Compound, Case, Method, Remark, "O 1s binding energy (referenced to the vacuum level of the adsorbate-free surface, calibrated to one measured line) [eV]", O 1s relative binding energy (substrate line set to zero) [eV]
α-cristobalite SiO2(101) surface with 4.9 single silanol groups per nm², "O atom (in a molecule with no bond to the surface; bonded to C; accepting 2 H bonds from O) of intact adsorbed butanal, coverage 0.61 per nm²", PBEsol ΔSCF on r2SCAN+rVV10 geometries, "its lab check passed, but had no case like this; at best metastable, as a reacted form is lower", 538.79, 0.85